DFT results

Ti interstitial in a-HfSiO4, electron chemical potential at midgap by DD-PBE0 on r2SCAN geometries (remark: not checked against measurements; a learned potential made the glass) -> lowest-energy charge state 3 e
Co interstitial in a-SnO2, electron chemical potential at midgap by DD-PBE0 on r2SCAN geometries (remark: not checked against measurements; a learned potential made the glass) -> lowest-energy charge state 2 e
Ti interstitial in a-Si2N2O, electron chemical potential at midgap by r2SCAN+rVV10 on r2SCAN geometries (remark: not checked against measurements; a learned potential made the glass; the guest binds to a flaw of the glass in some cells) -> lowest-energy charge state 1 e
Ag interstitial in a-Zr2Al2O7, electron chemical potential at midgap by DFT (r2SCAN) (remark: not checked against measurements; a learned potential made the glass) -> lowest-energy charge state 1 e
extra Sc atom in organosilicate glass (SiCOH) with one methyl group to three Si, electron chemical potential at midgap by DFT (r2SCAN) (remark: not checked against measurements; the glass is a bond-switching model; a higher charge may be more stable) -> lowest-energy charge state 1 e
hexagonal SiC in No. 186, P_C at the Si-core 90° Shockley partial in the basal plane, 4H polytype, Burgers vector 1/3⟨1-100⟩, line along ⟨11-20⟩, glide plane (0001), core structure: glide set, with the single-period reconstruction, one defect per 12.3 Å of line by HSE06 on r2SCAN geometries (remark: not checked against measurements) -> lowest-formation-energy charge state in the dislocation core, EF at midgap 1 e, lowest-formation-energy charge state in the bulk crystal, EF at midgap 1 e
Ge atom inserted into amorphous SiOCN containing 11% H, electron chemical potential at midgap by DD-PBE0 on r2SCAN geometries (remark: not checked against measurements; the glass is a bond-switching model; no lower charge was tried) -> lowest-energy charge state 0.00 e
an extra In atom in amorphous LaAlO3, Fermi level at mid-gap by PBEsol on r2SCAN geometries (remark: not checked against measurements; a learned potential made the glass) -> lowest-energy charge state 3 e
Ir interstitial in a-WO3, electron chemical potential at midgap by DFT (r2SCAN) (remark: not checked against measurements; a learned potential made the glass) -> lowest-energy charge state 3 e
Mo interstitial in a-Ta3N5, electron chemical potential at midgap by HSE06 on r2SCAN geometries (remark: not checked against measurements; a learned potential made the glass) -> lowest-energy charge state 6 e
Hf interstitial in a-Si3N4, electron chemical potential at midgap by DFT (r2SCAN) (remark: not checked against measurements; a learned potential made the glass; no lower charge was tried; the guest binds to a flaw of the glass in some cells) -> lowest-energy charge state 0.00 e
interstitial Zr atom in amorphous hydrogenated silicon carbonitride, a-SiCN:H, containing 39 at.% H, electron chemical potential at midgap by DFT (r2SCAN) (remark: not checked against measurements; the glass is a bond-switching model; no lower charge was tried) -> lowest-energy charge state 0.00 e